DFT results

| crystal | system | method | remark | lowest elementary-step barrier for H leaving a metal to become a hydroxyl, charge -1 [eV] |
|---|---|---|---|---|
| interstitial H in amorphous InGaZnO4 of low density (4.75 g/cm³) | mean over sites | HSE06 (relaxed in HSE06) | a learned potential made the glass; not checked against measurements; in r2SCAN it would probably ionise first at some sites; a larger cell would probably lower r2SCAN's barrier at some sites | 1.22 |